DFT results

## WVS2Se2 (space group P-6m2), Br substituting for S, 1 in 8
PBE+D3(BJ) results
DOS near EF (about ±0.4 eV): 0.362 states/eV per atom
spin polarisation in the vicinity of the Fermi level: -14.93 %
total magnetic moment per cell: 3.033 μ_B
largest single-site spin moment (m_max): 0.710 μ_B

## Si₂CGe(11-20) surface (space group #160), 3.5 Å thick film
PBE+D3(BJ) results
surface energy: 1.1 J/m²